First-principles data

phonons alone in r2SCAN, at 300 K run on Ba2AgO2I2 [I4/mmm] finished: electron MFP at 300 K from r²SCAN = 5.3 nm
phonons alone in r2SCAN, at 300 K run on ScMgIrPt [F-43m] finished: electron MFP at 300 K from r²SCAN = 36.3 nm